With HSE06, we obtain for SrEr2Se4 [Pnma] (remark: 4f levels left out) a theoretical bandgap of 2.16 eV. Calculations on Na3AsSe3 [P213] with HSE06 yield a theoretical bandgap of 2.83 eV. Calculations on NiO(OH) [Cm] with r2SCANh yield a theoretical bandgap of 1.06 eV. Experimentally, NiO(OH) (phase not stated) has an optical gap of 1.75 eV (approximate, n-type, charged electrode material, optical absorption). With HSE06, we obtain for Ge3TeSe2 [P3m1] a theoretical bandgap of 0.69 eV. Calculations on Tl3BiTe2 [I4/mmm] with r2SCAN+rVV10 yield a theoretical bandgap of 0.00 eV. Calculations on CaMgGe2O6 [C2/c] with HSE06 yield a theoretical bandgap of 5.17 eV. With HSE06, we obtain for TlLaP2Se6 [P21/c] a theoretical bandgap of 2.71 eV. Calculations on Al2Ge2O7 [C2/c] (start: r²SCAN) with GW (G0W0@r2SCAN) yield a theoretical bandgap of 7.01 eV.